First-principles data

L12 Fe3Pt (Pm-3m), 120° magnetic order / DFT-PBEsol (remark: doubtful) / density of states within about 0.2 eV of the Fermi level 2.485 states/eV per atom / energy relative to the parallel start 154.6 meV per Fe atom
Ti3MoAl2 (P4/mmm) / DFT-HSE06 (remark: doubtful: it includes the strain energy of another functional's geometry) / formation energy -0.4 eV/atom
Ag3Zn2F7 (I4/mmm) / DFT-HSE06 / calculated band gap 3.2 eV
Hf2NbC2N (Imm2) / DFT-PBEsol / formation energy -1.2 eV/atom